Computed values

We ran DFT-r2SCAN on TbScGe (No. 139) (remark: 4f moments left out) and found that its magnetic moment is 0.3 μB/atom.

We ran r2SCAN+rVV10 on AgCd$_{2}$GaTe$_{4}$ (No. 121) and found that its magnetic moment is 0.0 μB/atom.

We ran r2SCAN+rVV10 on ZnSnAsP (No. 9) and found that its magnetic moment is 0.0 μB/atom.

We ran DFT-r2SCAN on V$_{5}$AlC$_{2}$ (No. 71) and found that its magnetic moment is 0.0 μB/atom.

We ran DFT-r2SCAN on Ca$_{3}$Cu$_{2}$Pb$_{2}$As$_{4}$ (No. 164) and found that its magnetic moment is 0.0 μB/atom.

When GaTeI (No. 62) is calculated with r2SCAN+rVV10, the magnetic moment is 0.0 μB/atom.

We ran r2SCAN+U+rVV10 on InMoO$_{3}$ (No. 11) and found that its magnetic moment is 0.0 μB/atom.

We ran DFT-HSE06 on ZnHfN2 (Pna21) and found that its magnetic moment is 0.0 μB/atom.